{"formula": "an O vacancy with added NH near the interface of amorphous Al2O3 on β-Ga2O3(-201)", "case": "1.1 Å into the β-Ga2O3 from interface 1", "xc": "HISS", "remark": "one site in one model; a metastable level in HSE06; the passivant doesn't stay bonded at the defect; includes a wider rearrangement of the stack; the same calculation in HSE06 missed its lab check", "Fermi-level position of the +2/+1 charge-state crossover above the β-Ga2O3 VBM [eV]": 2.89, "Fermi-level position of the +1/0 charge-state crossover above the β-Ga2O3 VBM [eV]": 1.73}
{"formula": "vacant oxygen site near the boundary between amorphous SiO2 and the (010) face of β-phase Ga2O3", "case": "3.7 Å into β-Ga2O3 from interface 1, site bonded to 3 Ga", "xc": "hybrid DFT (HSE06)", "remark": "one site in one model; this method missed its lab check", "Fermi-level position of the +2/0 charge-state crossover above the β-Ga2O3 VBM [eV]": 3.08, "transition level below conduction band of β-Ga2O3 (+2/0) [eV]": 1.11, "E(+2/0) − EV, with EV of amorphous SiO2 [eV]": 3.55, "EC − Et (+2/0, a-SiO2) [eV]": 3.92}